amorphous InGaZnO4 surface model (OH coverage = 6.9 nm⁻²), band of the antisymmetric deformation of CH3 bonded to Si (4 modes per cell) at the reacting site after the step O-H* + O-SiMe2(NMe2)* → (O)2SiMe2* + HNMe2 (earlier: SiMe2(NMe2)2 binds at O-H and loses NMe2 as HNMe2), A_cell = 1.2 nm² by rev-vdW-DF2 (remark: not checked against measurements; one small patch, and a learned potential made the glass; the product may have lower forms) -> IR intensity per cell from the dynamic dipole normal to the surface 2.1 km/mol
Ti2CN (space group I41/amd), F trapped at a vacancy of C, F next to 6 Ti, one N atom moved from its own site to a site of C by r2SCAN -> lowest of the three local vibrational mode energies of F (host atoms fixed) 31 meV, F LVM energy (middle of 3 modes, fixed host) 33 meV, energy of the highest of the three local vibrational modes of F in a frozen host lattice 35 meV